Calculated properties

Pd3Sn (I4/mmm) by HSE -> DOS near E_F (about ±0.4 eV) 0.282 states/eV per atom
CaMgSn (Pnma), Cd substituting for Mg, 12.5% Cd by LDA (remark: doubtful: the cell isn't fully relaxed) -> DOS near E_F (about ±0.4 eV) 0.193 states/eV per atom
monoclinic Ba₂CP₂Br₂ (C2/m) by r²SCAN -> bulk modulus B_0 27 GPa
Mg3PtAl3Ge2 (P-62m), Si substituting for Ge, 1 in 6 by PET-OMat-S (machine-learned potential) -> ΔE_sub 0.2 eV